Calculated properties

Within HSE06, orthorhombic Y2O2S in Immm is found to have a lattice thermal conductivity in its best direction at 300 K by the Boltzmann equation in HSE06 of 14.43 W/(m K).